crystal & symmetry & case & functional & remark & result \\
\hline
tetradymite-type Bi$_{2}$Te$_{2}$Se & - & Te-on-Bi antisite, growth conditions giving the lowest defect formation energy & r2SCAN+rVV10 with HSE06 band edges & - & formation energy at the VBM for charge state +1 0.09 eV; formation energy at the VBM for charge state 0 0.80 eV; formation energy at the VBM for charge state -1 1.56 eV \\
rhombohedral ScEr$_{3}$K$_{4}$O$_{8}$ & R$\bar{3}$m & Ba dopant on a K site, crystallographic site 9e at (0.5, 0, 0), synthesis conditions most favoring the defect & r2SCAN with HSE06 band edges & further charges may be stable & formation energy at the VBM for charge state +1 -3.03 eV \\